Simulation summary

r2SCAN meta-GGA predicts that O-vacancy defect in an a-In-Sc-O film composition of In:Sc = 5:1 (atomic) (10 sites able to capture electrons sampled, EF − E_CBM = 0) (remark: a learned potential made the glass; not checked against measurements) has a percentage of sites favoring the +2 charge state energetically of 100 %.
HSE06 hybrid DFT gives O-site vacancy in amorphous quaternary In–Ga–Sn–O, In:Ga:Sn = 4:1:1 (22 sites able to capture electrons sampled, EF − E_CBM = 0) (remark: a learned potential made the glass; not checked against measurements) a percentage of sites favoring the +2 charge state energetically of 86 % and a percentage of sites favoring the 0 charge state energetically of 14 %.